HISS + transition-state theory with r²SCAN prefactors gives low-density amorphous InGaZnO₄ (mass density 4.75 g/cm³) containing an H_i defect (168-atom cell, configuration 6) (remark: a learned potential made the glass; the activation energy is too high, to judge by measurements) a log10 D_eff [cm²/s] (T = 100 °C, EF = CBM, trapping at q = -1) of -23.4, a log10 D_eff [cm²/s] (T = 200 °C, EF = CBM, trapping at q = -1) of -18.8, a log10 D_eff [cm²/s] (T = 300 °C, EF = CBM, trapping at q = -1) of -15.8 and a log10 D_eff [cm²/s] (T = 400 °C, EF = CBM, trapping at q = -1) of -13.8.